Calculated properties

| crystal | system | method | remark | ΔE‡ (from the adsorbed state) [eV] | saddle-point energy relative to the isolated reactants [eV] |
|---|---|---|---|---|---|
| amorphous Al2O3 with 7.2 OH per nm², carrying the product of O-H* + Ru(EtCp)(NC4H4) → O-Ru(EtCp)* + pyrrole | reaction Ru(EtCp)* + H2 → RuH* + EtCpH, 1.11 nm² cell | optB88-vdW//r2SCAN+rVV10 | not checked against measurements; from a constrained structure, not a true saddle; one patch of a glass that a learned potential made; the precursor's own reaction is doubtful; the reference surface relaxed to a lower form; the slab has a lower form | 0.85 | 0.68 |